DFT results

DFT-r2SCAN gives α-CeAl3 a reflectance (λ = 450 nm) of 53 %, a reflectance (λ = 550 nm) of 56 %, a reflectance (λ = 633 nm) of 60 % and a reflectance (λ = 650 nm) of 60 %.
DFT-r2SCAN predicts that LaZr2Ag (P4mm) has a reflectance (λ = 450 nm) of 56 %, a reflectance (λ = 550 nm) of 64 %, a reflectance (λ = 633 nm) of 62 % and a reflectance (λ = 650 nm) of 63 %.
DFT-r2SCAN predicts that V12PtSi3 (Pmmm, #47) has a reflectance (λ = 450 nm) of 59 %, a reflectance (λ = 550 nm) of 63 %, a reflectance (λ = 633 nm) of 64 % and a reflectance (λ = 650 nm) of 64 %.
DFT-r2SCAN gives Hf6N (P-31c, #163) a reflectance (λ = 450 nm) of 52 %, a reflectance (λ = 550 nm) of 51 %, a reflectance (λ = 633 nm) of 49 % and a reflectance (λ = 650 nm) of 50 %.
DFT-r2SCAN gives SmAgAs2 (Pnma, #62) a reflectance (λ = 450 nm) of 48 %, a reflectance (λ = 550 nm) of 48 %, a reflectance (λ = 633 nm) of 47 % and a reflectance (λ = 650 nm) of 47 %.
r²SCAN+rVV10 predicts that La6NiRu2Cl3 (C2/m, #12) has a reflectance (λ = 450 nm) of 40 %, a reflectance (λ = 550 nm) of 40 %, a reflectance (λ = 633 nm) of 38 % and a reflectance (λ = 650 nm) of 37 %.
DFT-r2SCAN predicts that CoPt7 (Fm-3m, #225) has a reflectance (λ = 450 nm) of 69 %, a reflectance (λ = 550 nm) of 73 %, a reflectance (λ = 633 nm) of 75 % and a reflectance (λ = 650 nm) of 76 %.
DFT-r2SCAN gives UOs2 (P63/mmc, #194) a reflectance (λ = 450 nm) of 62 %, a reflectance (λ = 550 nm) of 62 %, a reflectance (λ = 633 nm) of 63 % and a reflectance (λ = 650 nm) of 63 %.
DFT-r2SCAN gives CaZn2Ga3 (P6/mmm) a reflectance (λ = 450 nm) of 72 %, a reflectance (λ = 550 nm) of 63 %, a reflectance (λ = 633 nm) of 64 % and a reflectance (λ = 650 nm) of 64 %.
DFT-r2SCAN predicts that Sr2ScS3 (P-3m1) has a reflectance (λ = 450 nm) of 12 %, a reflectance (λ = 550 nm) of 5 %, a reflectance (λ = 633 nm) of 12 % and a reflectance (λ = 650 nm) of 15 %.
DFT-r2SCAN gives Mg2Ir2AgZn5 (P4/mbm, #127) a reflectance (λ = 450 nm) of 48 %, a reflectance (λ = 550 nm) of 56 %, a reflectance (λ = 633 nm) of 62 % and a reflectance (λ = 650 nm) of 62 %.
DFT-r2SCAN predicts that YRhSb2 (P4/nmm, #129) has a reflectance (λ = 450 nm) of 49 %, a reflectance (λ = 550 nm) of 50 %, a reflectance (λ = 633 nm) of 60 % and a reflectance (λ = 650 nm) of 61 %.
r²SCAN+rVV10 predicts that Y4SbTe3 (Pm-3m) has a reflectance (λ = 450 nm) of 25 %, a reflectance (λ = 550 nm) of 20 %, a reflectance (λ = 633 nm) of 18 % and a reflectance (λ = 650 nm) of 17 %.
DFT-r2SCAN predicts that Zr4Pd7Ga6 (Im-3m) has a reflectance (λ = 450 nm) of 46 %, a reflectance (λ = 550 nm) of 45 %, a reflectance (λ = 633 nm) of 47 % and a reflectance (λ = 650 nm) of 46 %.
DFT-r2SCAN gives Sc3Mg2Ru (Cmmm) a reflectance (λ = 450 nm) of 49 %, a reflectance (λ = 550 nm) of 55 %, a reflectance (λ = 633 nm) of 56 % and a reflectance (λ = 650 nm) of 56 %.
DFT-r2SCAN gives Ti2NbFe5B2 (P4/mbm, #127) a reflectance (λ = 450 nm) of 57 %, a reflectance (λ = 550 nm) of 60 %, a reflectance (λ = 633 nm) of 60 % and a reflectance (λ = 650 nm) of 60 %.
DFT-r2SCAN predicts that Zr8In2C3N3 (P-3m1, #164) has a reflectance (λ = 450 nm) of 48 %, a reflectance (λ = 550 nm) of 55 %, a reflectance (λ = 633 nm) of 55 % and a reflectance (λ = 650 nm) of 56 %.
r²SCAN+rVV10 gives WMo3Te2Se4S2 (P3m1, #156) a reflectance (λ = 450 nm) of 46 %, a reflectance (λ = 550 nm) of 44 %, a reflectance (λ = 633 nm) of 42 % and a reflectance (λ = 650 nm) of 42 %.
DFT-r2SCAN gives NiPd2Sn4 (R-3m) a reflectance (λ = 450 nm) of 66 %, a reflectance (λ = 550 nm) of 62 %, a reflectance (λ = 633 nm) of 62 % and a reflectance (λ = 650 nm) of 61 %.
DFT-r2SCAN gives Sc6RhCu2 (Immm, #71) a reflectance (λ = 450 nm) of 47 %, a reflectance (λ = 550 nm) of 57 %, a reflectance (λ = 633 nm) of 57 % and a reflectance (λ = 650 nm) of 57 %.
DFT-r2SCAN predicts that YMgAgIn (F-43m) has a reflectance (λ = 450 nm) of 55 %, a reflectance (λ = 550 nm) of 46 %, a reflectance (λ = 633 nm) of 48 % and a reflectance (λ = 650 nm) of 49 %.
DFT-r2SCAN gives Ta3NbCo2 (Fmm2) a reflectance (λ = 450 nm) of 56 %, a reflectance (λ = 550 nm) of 59 %, a reflectance (λ = 633 nm) of 61 % and a reflectance (λ = 650 nm) of 61 %.
DFT-r2SCAN predicts that Mg2NiIn8 (P4/mmm, #123) has a reflectance (λ = 450 nm) of 83 %, a reflectance (λ = 550 nm) of 83 %, a reflectance (λ = 633 nm) of 83 % and a reflectance (λ = 650 nm) of 83 %.
DFT-r2SCAN gives RuRhSn4 (I4/mcm, #140) a reflectance (λ = 450 nm) of 43 %, a reflectance (λ = 550 nm) of 43 %, a reflectance (λ = 633 nm) of 47 % and a reflectance (λ = 650 nm) of 48 %.